Crystal, Symmetry, System, Theory, Result
BiSbS4, P1, P1 order with 50% unlike pairs, r2SCAN+D3(BJ), density 5.320 g/cm³; average nearest-neighbor distance 2.379 Å; lattice constant a 7.941 Å; b-axis length 8.039 Å; cell parameter along the c axis 9.525 Å
Co2Ni9As, P4/mmm, -, PBEsol, density 9.386 g/cm³; average nearest-neighbor distance 2.449 Å; lattice constant a 3.487 Å; cell parameter along the c axis 10.49 Å; ⟨d⟩ from the Co site to its 12 NNs 2.454 Å
Co4RuAl3, P4mm, -, PBEsol, density 7.247 g/cm³; average nearest-neighbor distance 2.422 Å; lattice constant a 2.953 Å; cell parameter along the c axis 10.98 Å; ⟨d⟩ from the Ru site to its 9 NNs 2.543 Å
Y5Sc3Sb6As2, R-3m, -, r2SCAN, density 5.593 g/cm³; average nearest-neighbor distance 2.971 Å; lattice constant a 8.505 Å; cell parameter along the c axis 20.75 Å; ⟨d⟩ from the Sb site to its 6 NNs 3.004 Å
W2P3, C2/m, -, r2SCAN, density 9.827 g/cm³; average nearest-neighbor distance 2.383 Å; lattice constant a 12.72 Å; b-axis length 3.221 Å; cell parameter along the c axis 9.256 Å; interaxial angle β in the conventional cell 124.8 deg
MgZnIn2, R-3m, -, r2SCAN, density 6.038 g/cm³; average nearest-neighbor distance 2.905 Å; lattice constant a 3.374 Å; cell parameter along the c axis 26.72 Å; ⟨d⟩ from the Mg site to its 12 NNs 3.222 Å
HfSe, P6_3/mmc, -, PBEsol, density 11.43 g/cm³; average nearest-neighbor distance 2.705 Å; lattice constant a 3.416 Å; cell parameter along the c axis 7.404 Å; ⟨d⟩ from the Hf site to its 6 NNs 2.705 Å
HfRhNiZn, I-4m2, -, r2SCAN, density 11.70 g/cm³; average nearest-neighbor distance 2.676 Å; lattice constant a 4.066 Å; cell parameter along the c axis 6.961 Å; ⟨d⟩ from the Ni site to its 12 NNs 2.742 Å
ZrFeRh4, F-43m, -, r2SCAN, density 9.925 g/cm³; average nearest-neighbor distance 2.686 Å; lattice constant a 7.204 Å; ⟨d⟩ from the Rh site to its 6 NNs 2.547 Å
La4Zn3Cu, Pmm2, -, r2SCAN, density 6.444 g/cm³; average nearest-neighbor distance 2.933 Å; lattice constant a 3.817 Å; b-axis length 4.578 Å; cell parameter along the c axis 12.02 Å; mean first-shell distance at the Zn site 3.084 Å
Sc2In3YP6, P3m1, -, r2SCAN, density 4.774 g/cm³; average nearest-neighbor distance 2.723 Å; lattice constant a 3.888 Å; cell parameter along the c axis 18.84 Å; ⟨d⟩ from the P site to its 6 NNs 2.740 Å
Ni9In2GaN3, P-3m1, -, r2SCAN, density 8.700 g/cm³; average nearest-neighbor distance 2.059 Å; lattice constant a 5.399 Å; cell parameter along the c axis 6.575 Å; ⟨d⟩ from the Ni site to its 2 NNs 1.906 Å
LuAuPd4, F-43m, -, PBEsol, density 13.27 g/cm³; average nearest-neighbor distance 2.748 Å; lattice constant a 7.364 Å; ⟨d⟩ from the Lu site to its 16 NNs 3.087 Å
Y5Sn3N8, R-3m, -, r2SCAN, density 6.485 g/cm³; average nearest-neighbor distance 2.423 Å; lattice constant a 6.910 Å; cell parameter along the c axis 16.95 Å; ⟨d⟩ from the Sn site to its 6 NNs 2.485 Å
In6S2Se2Te5, C2/m, -, r2SCAN+D3(BJ), density 6.011 g/cm³; average nearest-neighbor distance 2.715 Å; lattice constant a 21.43 Å; b-axis length 4.085 Å; cell parameter along the c axis 10.06 Å; interaxial angle β in the conventional cell 103.8 deg
Zr4TiC2Se, P-6m2, -, r2SCAN, density 6.274 g/cm³; average nearest-neighbor distance 2.469 Å; lattice constant a 3.369 Å; cell parameter along the c axis 13.88 Å; ⟨d⟩ from the Ti site to its 12 NNs 3.241 Å